realgar (As4S4) (space group P21/c), interstitial Co / the study of a defect in HSE06 (with r2SCAN+rVV10's lattice and size correction) / HSE06 donor charge transition level below the conduction band minimum: 1.21 eV / deepest defect transition level measured from the nearer of the VBM and CBM (HSE06): 1.21 eV